DFT results

* layered hexagonal (held flat) Al0.83Sc0.17N with In on 8.33% of the cation sites, stress-free, one quasi-random Al36Sc8In4N48 cell: HSE06 on r²SCAN+rVV10 geometries (remark: not checked against measurements) VBM relative to wurtzite, aligned at the anions 1.16 eV, conduction band edge position relative to the wurtzite conduction band edge, aligned at the anions 0.18 eV
* zincblende AlN with 33.3% Gd cation substitution, no applied stress, one SQS realization with cell contents Al32Gd16N48: HSE06 on r²SCAN+rVV10 geometries (remark: not checked against measurements; 4f levels left out) VBM relative to wurtzite, aligned at the anions -0.06 eV, conduction band edge position relative to the wurtzite conduction band edge, aligned at the anions -0.13 eV
* Mg+Si co-substituted rocksalt AlN (cation-site fractions: 4.17% Mg, 4.17% Si), no applied stress, one SQS realization with cell contents Al44Mg2Si2N48: HSE06 on r²SCAN+rVV10 geometries (remark: not checked against measurements) VBM relative to wurtzite, aligned at the anions 0.73 eV, conduction band edge position relative to the wurtzite conduction band edge, aligned at the anions 0.71 eV
* zincblende GaN with 25% B cation substitution, no applied stress, one SQS realization with cell contents Ga36B12N48: HSE06 on r²SCAN+rVV10 geometries (remark: not checked against measurements) VBM relative to wurtzite, aligned at the anions -0.08 eV, conduction band edge position relative to the wurtzite conduction band edge, aligned at the anions -0.17 eV
* zincblende ZnO with 25% Mg cation substitution, no applied stress, one SQS realization with cell contents Zn36Mg12O48: HSE06 on r²SCAN+rVV10 geometries (remark: not checked against measurements) VBM relative to wurtzite, aligned at the anions 0.00 eV, conduction band edge position relative to the wurtzite conduction band edge, aligned at the anions -0.11 eV
* rock salt Al0.83Sc0.17N with compensating vacancies on 2.08% of the cation sites and compensating vacancies on 2.08% of the N sites, no applied stress, one SQS realization with cell contents Al39Sc8N47: HSE06 on r²SCAN+rVV10 geometries (remark: not checked against measurements) VBM relative to wurtzite, aligned at the anions -0.14 eV, conduction band edge position relative to the wurtzite conduction band edge, aligned at the anions 0.32 eV
* h-BN-like ZnO with 4.17% In and 2.08% compensating vacancies on the cation sublattice, constrained to be planar, no applied stress, one SQS realization with cell contents Zn45In2O48: HSE06 on r²SCAN+rVV10 geometries (remark: not checked against measurements) VBM relative to wurtzite, aligned at the anions -0.25 eV, conduction band edge position relative to the wurtzite conduction band edge, aligned at the anions 0.05 eV
* Ga-doped rocksalt AlN with 83.3% of the cation sites substituted, no applied stress, one SQS realization with cell contents Ga40Al8N48: HSE06 on r²SCAN+rVV10 geometries (remark: not checked against measurements) VBM relative to wurtzite, aligned at the anions 0.29 eV, conduction band edge position relative to the wurtzite conduction band edge, aligned at the anions -0.93 eV
* zincblende ZnO with 25% Be cation substitution, no applied stress, one SQS realization with cell contents Zn36Be12O48: HSE06 on r²SCAN+rVV10 geometries (remark: not checked against measurements) VBM relative to wurtzite, aligned at the anions 0.03 eV, conduction band edge position relative to the wurtzite conduction band edge, aligned at the anions -0.12 eV
* zincblende Ga0.75Sc0.25N with 2.08% B cation substitution, no applied stress, one SQS realization with cell contents Ga35Sc12BN48: HSE06 on r²SCAN+rVV10 geometries (remark: not checked against measurements) VBM relative to wurtzite, aligned at the anions -0.14 eV, conduction band edge position relative to the wurtzite conduction band edge, aligned at the anions -0.16 eV
* layered hexagonal (held flat) AlN with La on 8.33% of the cation sites, with the dopants filling adjacent basal planes in turn, stress-free, Al44La4N48 cell: HSE06 on r²SCAN+rVV10 geometries (remark: not checked against measurements) VBM relative to wurtzite, aligned at the anions 0.73 eV, conduction band edge position relative to the wurtzite conduction band edge, aligned at the anions 0.37 eV
* zinc blende Ga0.75Sc0.25N with Al on 8.33% of the cation sites, stress-free, one quasi-random Ga32Sc12Al4N48 cell: HSE06 on r²SCAN+rVV10 geometries (remark: not checked against measurements) VBM relative to wurtzite, aligned at the anions -0.16 eV, conduction band edge position relative to the wurtzite conduction band edge, aligned at the anions -0.20 eV
* layered hexagonal GaN alloyed with Mg and Ti (12.5% and 12.5% of the cation sublattice, respectively), flat layers imposed, no applied stress, one SQS realization with cell contents Ga36Mg6Ti6N48: HSE06 on r²SCAN+rVV10 geometries (remark: not checked against measurements) VBM relative to wurtzite, aligned at the anions 0.37 eV, conduction band edge position relative to the wurtzite conduction band edge, aligned at the anions 0.27 eV
* Sc-doped rocksalt GaN with 29.2% of the cation sites substituted, no applied stress, one SQS realization with cell contents Ga34Sc14N48: HSE06 on r²SCAN+rVV10 geometries (remark: not checked against measurements) VBM relative to wurtzite, aligned at the anions 0.61 eV, conduction band edge position relative to the wurtzite conduction band edge, aligned at the anions 0.04 eV